At the r2SCAN level, a Ga dangling bond (backed by three As) near the interface of Al2O3 on In0.5Ga0.5As(110) (1.1 Å into the In0.5Ga0.5As from interface 1, the upper (110) face of In0.5Ga0.5As against Al2O3) (remark: one site in one model; shallow levels aren't counted) shows a stable charge across the gap of In0.5Ga0.5As of 1 e.